OH⁻-mediated W–O bond scission in the WO3 model cluster WO2(OH)-OWO2OH in water, 3 additional explicit water molecules, 1 M etchant, hydrolysis; PBE0-D3(BJ)/SMD//B3LYP-D4 (remark: this method missed its lab check; the change with temperature is unreliable; the metal has fewer neighbors than in many solids, so may react far more easily than its film; the metal may hold too few waters; ωB97M-V's barriers on metals are below measured ones; forms with a further bridge, which can be much lower, were left out); lg(k/s⁻¹) per bond from Eyring theory at 80 °C and c(etchant) = 1 mol/L: 8.0
InP (indium phosphide), vacant In site (Va_In), spin state with total moment 1 μB for defect charge -2 and 0 μB for defect charge -3; HISS (remark: this method missed its lab check); trap level E_t − E_v (3−/2−): 1.23 eV; trap depth E_c − E_t (3−/2−): 0.50 eV
tetragonal P42/nmc HfO2 co-doped with Nb on 3.12% of cation sites and N on 1.56% of anion sites, cell and ions relaxed to zero stress, single Hf31NbO63N SQS cell; HSE06 (remark: not checked against measurements; the tetragonal cell is distorted, and is tetragonal only on average); mean optical dielectric constant: 4.48
reaction Cu(dmap)2* → Cu(CH3N(CH3)CH2C(CH3)O)(dmap)* + H* on Al-terminated θ-CuAl2(001) precovered with 1.1 dmap per nm², 1.83 nm² cell, dmap: 1-dimethylamino-2-propoxide; harmonic transition-state theory on RPBE//rev-vdW-DF2 (remark: the surface itself rearranges; may be too fast, as any rise to the separated fragments isn't counted); 200 °C forward rate constant, log10(k/s⁻¹): -1.5; 300 °C forward rate constant, log10(k/s⁻¹): 1.1; 400 °C forward rate constant, log10(k/s⁻¹): 2.9; decadic logarithm of the reactive sticking coefficient at 300 °C in the absence of blocking by the layer: -4.0
amorphous In-Ga-Zn-O (In:Ga:Zn = 5:1:3), Ga atom (bonded to 6 O at 1.94 to 2.20 Å), defect-free, melt-quenched sample 4; HSE06 on r2SCAN geometries (remark: such values missed their lab check; a learned potential made the glass); NQCC C_Q for Ga-71: 15.2 MHz
amorphous Si3N4 surface with 4.3 NH2 nm⁻² and 4.3 NH nm⁻², reaction NH2* + triazole → C2H2N3* + NH3 (triazole = 1,2,4-triazole), slab cell with a surface area of 1.16 nm²; rev-vdW-DF2//r2SCAN+rVV10 (remark: not checked against measurements; its edge-sharing tetrahedra may be unusually reactive; one patch of a glass that a learned potential made; the slab has a lower form); energy change of reaction from isolated reactants to adsorbed products: -0.73 eV; E(separated products) − E(separated reactants): -0.30 eV; energy of desorption of the volatile product: 0.43 eV
the gas-phase dissociative ionization e⁻ + iBu → iPr + CH2⁺ + 2 e⁻, parent molecule: isobutyl radical; r2SCAN-D4//ωB97X-D3(BJ) (remark: not checked against measurements); thermodynamic threshold (T = 0 K): 14.41 eV
amorphous In-Ga-Zn oxide (In:Ga:Zn = 3:1:2), O atom (neighbours Ga at 1.87 Å (which has 4 O), In at 2.17 Å (5 O), In at 2.17 Å (5 O); 2.91 Å from the defect) at an O vacancy (charge +2; the missing O was bonded to 1 In, 1 Ga and 2 Zn; nearest metals Zn at 2.3 Å, In at 2.7 Å, Zn at 2.7 Å, Ga at 2.9 Å and Ga at 3.3 Å), 1 eV broadening, energy scale calibrated to ZnO's measured peak; r2SCAN with a full core hole (remark: not checked against measurements; a learned potential made the glass); σ_peak (O K-edge absorption, 1st of 2 peaks): 1.02 Mb; O K-edge absorption cross section at the 2nd of 2 peaks: 0.92 Mb
bare W(110), bis(ethylbenzene)molybdenum adsorbed on a full inhibitor layer of 3-hexyne (bound by hexyne → C6H9* + ½ H2; 3.4 per nm²), 1.48 nm² cell; r2SCAN+rVV10; shortest H(molecule)–H(inhibitor) distance: 2.04 angstrom; Δz of the precursor's Mo from the undisturbed layer's top heavy atom, positive above it: 3.4 angstrom; net molecular charge in the adsorbed state (Bader partitioning): 0.17 e
reaction Ru(acac)2(CO)2* → Ru(acac)2(CO)* + CO* on Ru(0001) precovered with 1.3 acac per nm², 1.59 nm² cell, acac: acetylacetonate; rev-vdW-DF2; d(Ru–C) at the transition state for the bond being cleaved: 2.83 angstrom; magnitude of the imaginary vibrational wavenumber at the saddle point, slab kept rigid: 79 cm^-1; Bader charge on the adsorbate in the transition state (net): -1.23 e; ZPE correction to the forward barrier: 0.01 eV
substitutional Si_Zr defect at the (100) 180° domain wall of Pca2_1 ZrO2, tetragonal mode in phase across the wall, in-register polar layers, 0 charge state, defect position (0, 0, 0) in nonpolar parent cell units, one defect every 51 Å² of wall; LDA on r2SCAN+rVV10 geometries (remark: not checked against measurements; the defect partly reverses its neighbours; the two domains differ here, though by symmetry they shouldn't; the wall slides freely from some places; the fixed cell favours places midway through a step); defect–domain-wall binding energy (positive = attractive): 0.498 eV
Cu native-oxide surrogate, Cu2O(100) with 5.6 bridging OH per square nanometer, bis(tert-butylimido)bis(dimethylamido)molybdenum adsorbed, slab cell with a surface area of 1.43 nm²; r2SCAN+rVV10; change in the surface-normal dipole moment per cell on adsorption, positive if its positive end is on the vacuum side: 0.55 e Å; zero-point correction to the adsorption energy, ΔE_ZPE: 0.06 eV; adsorption entropy from harmonic vibrational frequencies at 250 °C and 1 bar: -249 J/(mol K)
gas-phase dissociative electron attachment e⁻ + Hdmpd → (CH3)2CCHCCH2 + CH3⁻, parent molecule: 2,4-dimethyl-1,3-pentadiene; r2SCAN-D4//ωB97X-D3(BJ) (remark: not checked against measurements); thermodynamic threshold (T = 0 K): 3.33 eV
4H-SiC (space group P63mc), B on Si's site next to a vacancy of Si, on the hexagonal site of Si and the hexagonal site of Si, net spin 1 μB at charge 0 and 0 μB at charge -1; HISS + one-dimensional multiphonon theory with HSE06 coupling (remark: the same atoms are lower as another defect; may be a broken-symmetry spin state; the spin is unsure; from an extrapolated curve; other routes probably dominate; such values missed their lab check badly, and real capture can be far faster); electron capture cross-section σ_n at 300 K via direct multiphonon emission, defect charge q = 0 before capture: 5.4e-20 cm²
Si (silicon), vacancy (Va_Si), ground-state structure at each charge state q; HSE06; relaxation volume of the defect with charge +2, electron chemical potential at the VBM: -3.4 Å³; Ω_rel for q = +2 with E_F at the conduction-band minimum: -9.1 Å³; strain derivative of the defect formation energy, dE_f/dε, for biaxial tension in the (001) plane, q = +2, E_F at the VBM: 26 meV/%; strain derivative of the defect formation energy under uniaxial tension along [110], charge state +2, Fermi level at the VBM: 12 meV/%
Ni2Al3 (space group P-3m1), (10-12) surface, outer planes as cut: AlNi/AlNi/Al/AlNi at depths of 0.0/0.5/1.3/2.0 Å, axes: 4.0 × 4.0 × 4.9 Å; rev-vdW-DF2 (remark: not checked against measurements); surface energy γ (at mid-range chemical potentials): 2.61 J m⁻²; surface energy γ (Al-poor limit): 2.56 J m⁻²; surface energy γ (Al-rich limit): 2.66 J m⁻²